First-principles data

When Mn(AsF6)F2 (C2) is calculated with r²SCAN+U+rVV10, the highest magnetic moment on any atom is 3.13 Bohr magnetons, the net magnetization is 0.00 T and the energy by which FM order is favored over the best competing order is -1 meV per magnetic atom.

We ran DFT (r2SCAN) on tetragonal Zr<sub>4</sub>CrSi<sub>3</sub> (I4/mcm, #140) and found that its highest magnetic moment on any atom is 2.76 Bohr magnetons, its net magnetization is 0.00 T, its magnitude of the spin polarization at the Fermi level is 0.0 % and its energy by which FM order is favored over the best competing order is -229 meV per magnetic atom.

We ran DFT (r2SCAN) on tetragonal MnFe<sub>3</sub>SbAs (P4mm, #99) and found that its highest magnetic moment on any atom is 3.81 Bohr magnetons, its net magnetization is 0.00 T, its magnitude of the spin polarization at the Fermi level is 0.0 % and its energy by which FM order is favored over the best competing order is -4.8 meV per magnetic atom.

We ran DFT (r2SCAN) on VMo3O6 (Pc) and found that its highest magnetic moment on any atom is 1.48 Bohr magnetons, its net magnetization is 0.00 T and its magnitude of the spin polarization at the Fermi level is 0.0 %.

We ran r²SCAN+U on monoclinic KCuCoF<sub>7</sub> (P2<sub>1</sub>, #4) and found that its highest magnetic moment on any atom is 3.04 Bohr magnetons, its net magnetization is 0.18 T and its energy by which FM order is favored over the best competing order is -133 meV per magnetic atom.

When TiFeCo4Sn2 (P4/mmm) is calculated with DFT (r2SCAN) (remark: the magnetic order is undecided), the highest magnetic moment on any atom is 3.20 Bohr magnetons, the net magnetization is 0.86 T, the magnitude of the spin polarization at the Fermi level is 100 % and the energy by which FM order is favored over the best competing order is 3 meV per magnetic atom.

When antiperovskite Gd<sub>3</sub>AlC is calculated with DFT (r2SCAN), the highest magnetic moment on any atom is 7.00 Bohr magnetons, the net magnetization is 0.00 T, the magnitude of the spin polarization at the Fermi level is 0.0 % and the energy by which FM order is favored over the best competing order is -14 meV per magnetic atom.

When orthorhombic VAsO<sub>4</sub> (Cmcm, #63) is calculated with r²SCAN+U, the highest magnetic moment on any atom is 1.51 Bohr magnetons, the net magnetization is 0.00 T and the energy by which FM order is favored over the best competing order is -22 meV per magnetic atom.

When tetragonal LiMn<sub>2</sub>PdN (P4/mmm, #123) is calculated with DFT (r2SCAN), the highest magnetic moment on any atom is 3.20 Bohr magnetons, the net magnetization is 0.00 T, the magnitude of the spin polarization at the Fermi level is 0.0 % and the energy by which FM order is favored over the best competing order is -184 meV per magnetic atom.

We ran r²SCAN+U+rVV10 on tetragonal MnCr<sub>2</sub>O<sub>2</sub>F<sub>4</sub> (P4<sub>2</sub>/mnm, #136) and found that its highest magnetic moment on any atom is 4.12 Bohr magnetons, its net magnetization is 0.00 T and its energy by which FM order is favored over the best competing order is -19.8 meV per magnetic atom.

When orthorhombic Cs<sub>4</sub>FeTe<sub>2</sub>I<sub>2</sub> (Immm, #71) is calculated with r²SCAN+rVV10, the highest magnetic moment on any atom is 3.15 Bohr magnetons, the net magnetization is 0.00 T and the energy by which FM order is favored over the best competing order is -290 meV per magnetic atom.

When Cs3FeF5 (C2/c) is calculated with r²SCAN+U, the highest magnetic moment on any atom is 3.36 Bohr magnetons, the net magnetization is 0.00 T and the energy by which FM order is favored over the best competing order is -14 meV per magnetic atom.

When MgCoNi5Ge (Immm) is calculated with DFT (r2SCAN), the highest magnetic moment on any atom is 1.73 Bohr magnetons, the net magnetization is 0.38 T, the magnitude of the spin polarization at the Fermi level is 65 % and the energy by which FM order is favored over the best competing order is 102.1 meV per magnetic atom.

When NbNI (P4/nmm) is calculated with r²SCAN+rVV10, the highest magnetic moment on any atom is 0.31 Bohr magnetons, the net magnetization is 0.00 T and the energy by which FM order is favored over the best competing order is -22 meV per magnetic atom.

We ran DFT (r2SCAN) on rhombohedral BaLaFe<sub>7</sub> (R-3m, #166) and found that its highest magnetic moment on any atom is 2.85 Bohr magnetons, its net magnetization is 1.30 T, its magnitude of the spin polarization at the Fermi level is 62 % and its energy by which FM order is favored over the best competing order is 67 meV per magnetic atom.

When monoclinic Li<sub>2</sub>NiMn<sub>2</sub>O<sub>6</sub> (C2/m, #12) is calculated with DFT (r2SCAN) (remark: the magnetic order is undecided), the highest magnetic moment on any atom is 2.51 Bohr magnetons, the net magnetization is 0.00 T and the energy by which FM order is favored over the best competing order is -29.1 meV per magnetic atom.